{"formula": "Ba3RuO6", "sg": "C2/m", "xc": "hybrid DFT (HSE06)", "largest spin moment on one atom [μB]": 1.435}
{"formula": "Ga5NiCoLa", "sg": "No. 5", "xc": "DFT (PBEsol)", "volume [Å³ per atom]": 16.5}
{"formula": "BiTi2Sb3", "sg": "No. 42", "case": "-0.5% isotropic strain within the (001) plane", "xc": "r2SCAN+rVV10", "density of states within about 0.2 eV of the Fermi level [states/eV per atom]": 0.315}
{"formula": "PbNi9Fe2", "sg": "No. 123", "case": "lattice fixed to that of Fe2Ni9Ge", "xc": "DFT (r2SCAN)", "density of states within about 0.4 eV of the Fermi level [states/eV per atom]": 0.548, "spin polarisation near the Fermi level [%]": -46.11, "shear modulus (Hill average) [GPa]": 110.4, "Young's modulus (Hill average) [GPa]": 290.3, "elastic constant C11 [GPa]": 367.3, "elastic constant C12 [GPa]": 219.6}
{"formula": "SrFeAl2", "sg": "P21/m", "xc": "DFT (r2SCAN)", "density of states within about 0.4 eV of the Fermi level [states/eV per atom]": 0.715, "largest spin moment on one atom [μB]": 2.471}
{"formula": "NiErSb", "sg": "No. 216", "case": "lattice fixed to that of ErNiBi", "xc": "PBEsol+DMFT", "largest lasting moment of a d shell in the paramagnet [μB]": 0.006, "largest instantaneous moment of a d shell [μB]": 0.954}
{"formula": "Al5Cu3Pt2", "sg": "No. 123", "case": "+1.2% uniaxial deformation along [110]", "xc": "DFT (r2SCAN)", "volume [Å³ per atom]": 13.6}
{"formula": "BaMgTe2", "sg": "P4/mmm", "xc": "PET-OMAD-S (machine-learned potential)", "volume [Å³ per atom]": 35.3}
{"formula": "Cr2B3", "sg": "No. 63", "case": "+1% uniaxial deformation along [010]", "xc": "LAK", "calculated band gap [eV]": 0.00}
{"formula": "Au4Ge", "sg": "No. 121", "xc": "hybrid DFT (HSE06)", "calculated band gap [eV]": 0.00}
{"formula": "C9Cl5N", "sg": "No. 2", "xc": "DFT (r2SCAN)", "remark": "doubtful", "electron effective mass [electron masses]": 3.17}
{"formula": "CuRbCs2F6", "sg": "No. 225", "xc": "DFT-LDA", "magnetic moment [μB per atom]": 0.20}